CuLiO4Sr2 (P4/mmm, tetragonal); vdW-DF2 (remark: without LO-TO splitting); top optical phonon: 506 cm-1
ordered GaSe0.5S0.5 (R3m, rhombohedral); rev-vdW-DF2; volume: 23.3 Å³/atom